RPBE//r²SCAN+rVV10 run on α-AlF3(11-20), ligand transfer F* + TiCl4 → Cl* + TiFCl3, which hands Cl to a top Al atom (originally bonded to 5 F), 1.39 nm² cell (remark: not checked against measurements) finished: energy of the most stable bound state found, relative to the separated reactants = 0.02 eV, energy of the separated products relative to the most strongly bound state found = 0.12 eV